DFT results

Formula & Symmetry & Functional & Remark & Result \\
\hline
Sn$_2$Ir$_3$Mg$_2$ & R-3m & r²SCAN & - & mean interband ε2 from 800 to 2500 nm 23 \\
TmBa$_2$O$_3$Cl & P4/nmm & HSE & 4f levels left out & calculated least direct gap 4.98 eV \\
ZnMg$_2$Ba$_5$ & Pbam & r²SCAN & - & states at the Fermi level per eV per atom of its element (Ba 5d) 1.08; states at the Fermi level per eV per atom of its element (Zn 3d) 0.005 \\
NaSrCrF6 & P21/c & r2SCAN+U & - & energy above hull 0.0 meV/atom; density 3.72 g/cm³ \\